| Formula | Space group | Method | Result |
|---|---|---|---|
| C15H7NO3 | P21 | r2SCAN+rVV10 | nearest neighbours (H–N) 1.03 Å; nearest neighbours (C–H) 1.08 Å; nearest neighbours (C–O) 1.21 Å; nearest neighbours (C–C) 1.36 Å |
| VNi6Pd | P4/mmm | r2SCAN | nearest neighbours (Ni–Ni) 2.45 Å; nearest neighbours (V–Ni) 2.46 Å; nearest neighbours (Ni–Pd) 2.54 Å |